First-principles data

amorphous HfO2 with 6.7 OH per nm², reaction Hf(NMe2)4 → HfC8H24N4(H)* (in which the surface's O-H bond parts, with what it took from the surface in brackets; Hf(NMe2)4 = tetrakis(dimethylamido)hafnium) at a full inhibitor layer of benzotriazole (bound by benzotriazole + OH* → C6H4N3* + H2O; 4.2 per nm²), 1.19 nm² cell
functional: HSE06-D3(BJ)//r2SCAN+rVV10
remark: not checked against measurements; one patch of a glass that a learned potential made; the inhibitors move aside, over an unknown barrier
transition-state energy referenced to the reactants at infinite separation: 1.69 eV
activation barrier relative to the adsorbed state: 2.54 eV

pristine Ru(0001), reaction [C4H9S]* + CoCp2 → C5H5* + [C4H9S]Co(C5H5) (CoCp2 = bis(cyclopentadienyl)cobalt) at a full inhibitor layer of butanethiol (bound by BuSH → C4H9S* + ½ H2; 5.7 per nm²), 1.57 nm² supercell, gas pressure 10 Pa
functional: transition-state theory on r2SCAN+rVV10
remark: not checked against measurements; from a constrained structure, not a true saddle; the final products' energy is unknown; with estimated vibrations
log10 of the net rate per site in s⁻¹ at 150 °C, ignoring competing reactions: -61.3
log10 of the net rate per site in s⁻¹ at 250 °C, ignoring competing reactions: -49.8
log10 of the net rate per site in s⁻¹ at 350 °C, ignoring competing reactions: -41.9

pristine Cu(111), bis(acetylacetonato)dicarbonylruthenium adsorbed on a full inhibitor layer of aniline (bound by aniline → C6H6N* + ½ H2; 5.4 per nm²), less one molecule per cell,, 1.48 nm² supercell
functional: transition-state theory on optB88-vdW//r2SCAN+rVV10
remark: not checked against measurements; with estimated vibrations
log10 of the first-order rate constant for molecular desorption in s⁻¹ at 150 °C: 10.8
log10 of the first-order rate constant for molecular desorption in s⁻¹ at 250 °C: 12.3

clean (100)-oriented TiN surface, reaction [C5HF6O2]* + Mo(CO)6 → [C5HF6O2]Mo(CO)5* + CO at a full inhibitor layer of hexafluoroacetylacetone (enol) (bound by Hhfac → C5HO2F6* + ½ H2; 2.8 per nm²), 1.78 nm² supercell, gas pressure 10 Pa
functional: transition-state theory on optB88-vdW//r2SCAN+rVV10
remark: not checked against measurements; from a constrained structure, not a true saddle; its electronic state is in doubt; the final products' energy is unknown; with estimated vibrations
log10 of the net rate per site in s⁻¹ at 150 °C, ignoring competing reactions: -55.7
log10 of the net rate per site in s⁻¹ at 250 °C, ignoring competing reactions: -45.4
log10 of the net rate per site in s⁻¹ at 350 °C, ignoring competing reactions: -38.4

pristine W(110), reaction MoO2Br2 → MoO2Br2* (between the inhibitors) at a full inhibitor layer of butanethiol (bound by BuSH → C4H9S* + ½ H2; 6.1 per nm²), less one molecule per cell,, 1.48 nm² supercell
functional: r2SCAN+rVV10
remark: not checked against measurements; the inhibitors move aside, over an unknown barrier; the reference layer relaxed to a lower form; the top may be a constrained point on the way into the layer
transition-state energy referenced to the reactants at infinite separation: -0.55 eV

disordered RuO₂ on Ru(0001) with an OH density of 3.8 nm⁻² (ruthenium native-oxide model), reaction Ru(EtCp)2 → C14H17Ru* + H* (by C-H scission; Ru(EtCp)2 = bis(ethylcyclopentadienyl)ruthenium), 1.57 nm² supercell, gas pressure 10 Pa
functional: transition-state theory on rev-vdW-DF2//r2SCAN+rVV10
remark: this method missed its lab check on sticking probabilities; a by-product's leaving isn't counted; an approximate top, which may be no true saddle; its electronic state is in doubt; one patch of a glass that a learned potential made; the product can fall back, so it assumes a further step that takes 1 s
log10 of the net rate per site in s⁻¹ at 150 °C, ignoring competing reactions: 2.0
log10 of the net rate per site in s⁻¹ at 250 °C, ignoring competing reactions: -0.3
log10 of the net rate per site in s⁻¹ at 350 °C, ignoring competing reactions: -2.6
log10 of the net rate per site in s⁻¹ at 450 °C, ignoring competing reactions: -4.2

pristine Mo(110), MoO2Cl2 adsorbed on a full inhibitor layer of benzoic acid (bound by PhCOOH → C7H5O2* + ½ H2; 2.0 per nm²), less one molecule per cell,, 1.54 nm² supercell
functional: rev-vdW-DF2//r2SCAN+rVV10
remark: not checked against measurements
molecular adsorption energy (negative if bound): -5.09 eV

methylated a-SiO₂ representing SiOCH, with surface densities of 2.8 nm⁻² for Si-CH₃ and 1.4 nm⁻² for OH, reaction O-H* + Co(iPr-amd)2 → O-Co(iPr-amd)* + HiPr-amd (Co(iPr-amd)2 = bis(N,N'-diisopropylacetamidinato)cobalt) at a full inhibitor layer of (dimethylamino)trimethylsilane (bound by SiMe3(NMe2) + H* → SiC3H9* + C2H7N; 0.7 per nm²), 1.45 nm² supercell, gas pressure 10 Pa
functional: transition-state theory on r2SCAN+rVV10
remark: not checked against measurements; from a constrained structure, not a true saddle; its electronic state is in doubt; one patch of a glass that a learned potential made; the slab may have a lower form; with estimated vibrations
log10 of the backward rate constant (s⁻¹) at 250 °C: 12.0

Si₀.₅Ge₀.₅(100) with OH on each dimer's Si and H on its Ge, on alternate sides of the row, tetrakis(dimethylamido)hafnium adsorbed on a full inhibitor layer of (dimethylamino)trimethylsilane (bound by SiMe3(NMe2) + H* → SiC3H9* + C2H7N; 3.3 per nm²), 1.22 nm² supercell, gas pressure 10 Pa
functional: transition-state theory on rev-vdW-DF2//r2SCAN+rVV10
remark: not checked against measurements; one random arrangement of the alloy; with estimated vibrations
log10 θ_mol,eq (fractional, non-reactive) at 250 °C: -11.2

amorphous WO3 with 4.1 OH per nm² (a model of tungsten's native oxide), carrying the product of O-H* + Ru(EtCp)(NC4H4) → O-Ru(EtCp)* + pyrrole, H2 adsorbed, 1.46 nm² supercell
functional: r2SCAN+rVV10
remark: not checked against measurements; includes a rearrangement of the surface; one patch of a glass that a learned potential made; the reference surface relaxed to a lower form
molecular adsorption energy (negative if bound): -0.46 eV

amorphous Al₂O₃ surface with an OH density of 7.2 nm⁻², reaction O-H* + Mo(NtBu)2(NMe2)2 → O-Mo(NtBu)2(NMe2)* + HNMe2 (Mo(NtBu)2(NMe2)2 = bis(tert-butylimido)bis(dimethylamido)molybdenum) at a full inhibitor layer of ethanol (bound by EtOH + OH* → C2H5O* + H2O; 5.4 per nm²), less one molecule per cell,, 1.11 nm² supercell, gas pressure 10 Pa
functional: transition-state theory on r2SCAN+rVV10
remark: not checked against measurements; crowded by its periodic images; from a constrained structure, not a true saddle; one patch of a glass that a learned potential made; the slab has a lower form; the top may be a constrained point on the way into the layer; with estimated vibrations
log10(A / s⁻¹) for the reaction from the adsorbed state at 250 °C: 10.2
base-10 logarithm of the unimolecular rate constant from the adsorbed state in s⁻¹ at 250 °C: -12.1

amorphous MoO₃, OH coverage 4.1 nm⁻² (native MoOx model), reaction Ru(cymene)(chd) → Ru(cymene)* + chd (Ru(cymene)(chd) = (1,3-cyclohexadiene)(p-cymene)ruthenium), 1.46 nm² supercell, gas pressure 10 Pa
functional: transition-state theory on optB88-vdW//r2SCAN+rVV10
remark: r2SCAN+rVV10 missed its lab check on sticking probabilities; a lower path may exist; an upper limit; from a constrained structure, not a true saddle; its electronic state is in doubt; one patch of a glass that a learned potential made; with estimated vibrations
activation energy for reaction out of the adsorbed state from the Arrhenius equation at 250 °C: 1.49 eV
base-10 logarithm of the unimolecular rate constant from the adsorbed state in s⁻¹ at 250 °C: -1.8
lg of the reactive collision probability at the surface at 250 °C: -1.8